Simulation summary

1. Zr(CH3)2 adsorbed on Si-terminated ZrSi2(021) (axes c < a < b): rev-vdW-DF2 (remark: this method missed its lab check) formation energy (reference species: Zr(s), CH4(g), H2(g)) 0.05 eV
2. amorphous gallium zinc oxide (1:1 Ga:Zn) with one O replaced by Cl, at an O site with original bond lengths of 1.83 and 1.88 Å (Ga–O) and 1.99 Å (Zn–O), E_F at the CBM, relative to ½Cl2 and ½O2: HISS (remark: a learned potential made the glass; not checked against measurements; one site in one model) defect formation energy, q = -1 2.63 eV